Computed values

Calculations on Be (P63/mmc) with PET-OMAD-S (machine-learned potential) yield a bulk modulus of 119 GPa. In the lab, it shows a bulk modulus of 115 GPa (hcp). With PBE0, we obtain for GeSi7 (Amm2) (-1% biaxial strain in the (100) plane) (remark: doubtful: the step to a band edge, which was taken from another method's bands, may not hold here) a theoretical band gap of 1.71 eV.